Calculated properties

According to r²SCAN+U+rVV10, tetragonal MnCs2Cl4 (space group No. 139) has a net moment of 0.00 μB per atom. At the HSE06 level, triclinic NbTiBiO6 (space group No. 1) shows a net moment of 0.00 μB per atom.